Calculated properties

formula & space group & theory & average volume per atom [Å³ per atom] \\
\hline
trigonal HfTe & No. 164 & r2SCAN+D4 & 23.3 \\
orthorhombic Zn$_2$AsN$_3$ & No. 36 & r2SCAN+rVV10 & 11.4 \\
hexagonal strontium aluminum tantalate & No. 186 & HSE06 & 12.7 \\
trigonal ScGe$_3$Te$_6$ & No. 149 & r2SCAN & 32.0 \\